Simulation summary

[rev-vdW-DF2] Zr2Al [P63/mmc], on the lattice of Ti2Al: DOS within ~0.2 eV of EF = 0.760 states/eV per atom
[r2SCAN+D3(BJ)] Ba2InO3Cl [P4/nmm] (remark: without LO-TO splitting): top zone-centre optical mode = 581 cm^-1
[r2SCAN] thiogallate-type CdAl2S4: lowest Γ-point phonon frequency excluding acoustic modes (imaginary reported as negative) = 90.65 cm^-1, ε∞ (isotropic average) = 4.647, long-wavelength index of refraction (isotropic average) = 2.156, Δn (ne − no) = -0.029
[PBEsol+DMFT] LaCoAs [I41md]: largest long-lived d-shell local moment in the paramagnetic state = 0.606 μ_B, largest equal-time local magnetic moment of any d shell = 1.523 μ_B, quasi-particle mass in units of the bare band mass = 1.818
[PBEsol] Ba2Ag [I4/mmm]: bulk modulus = 17 GPa
[PBEsol] MnFe2Ni3 [P2/m] (remark: without LO-TO splitting): top zone-centre optical mode = 304 cm^-1
[HSE06] MoN2 [P-6m2]: calculated Eg = 1.27 eV
[HSE06] Nb3W3Ge2Si [P-62m]: calculated Eg = 0.00 eV